{"compound": "amorphous HfO₂ surface at a coverage of 6.7 OH per nm²", "system": "surface Hf atom (bonded to 6 O, and to N of the adsorbate; 3.2 Å below the adsorbate-free surface's top heavy atom) beside intact adsorbed SiMe3(NMe2), coverage 0.84 × 10¹⁴ cm⁻²", "method": "r²SCAN on r²SCAN+rVV10 geometries", "remark": "one small patch, and a learned potential made the glass", "atoms-in-molecules (AIM) charge on Hf in the ground state [e]": 2.62, "q_Bader(Hf) with the core hole (hole charge included) [e]": 2.75}